Simulation summary

[RPBE] Ge monomer on Al(110) (remark: not checked against measurements): E_ads (vs. isolated atom, negative = bound) = -3.984 eV
[RPBE] single Zr adatom on uncoated TaC(100) (remark: the same calculation in r2SCAN+rVV10 missed its lab check on metal adatoms): E_ads (vs. isolated atom, negative = bound) = -4.039 eV
[PBEsol] a single W adatom on Mo(110) with Ga in a quarter of its top layer (remark: the same calculation in r2SCAN+rVV10 missed its lab check on metal adatoms; the added element's arrangement is assumed): E_ads (vs. isolated atom, negative = bound) = -6.952 eV
[HSE06+D3(BJ)//r2SCAN+rVV10] a single Ir adatom on monolayer 1T-HfS2 (remark: the same calculation in r2SCAN+rVV10 missed its lab check on metal adatoms): E_ads (vs. isolated atom, negative = bound) = -4.742 eV